r2SCAN+rVV10 predicts that (Al_MoV_S) pair in suspended monolayer 2H-MoS2 (remark: not checked against measurements) has a binding energy (positive if they attract) (between neutral defects) of 1.44 eV.